an O vacancy near the interface of amorphous SiO2 on amorphous InGaZnO4 (model 2), 2.9 Å into the amorphous SiO2 from interface 1, at a site bonded to 2 Si / TASK (remark: one site in one model; shallow levels aren't counted; includes a wider rearrangement of the stack; the carrier is trapped on other atoms nearby) / stable charge with the Fermi level at the VBM of amorphous InGaZnO4: 2 e / stable charge with the Fermi level at the CBM of amorphous InGaZnO4: 0.00 e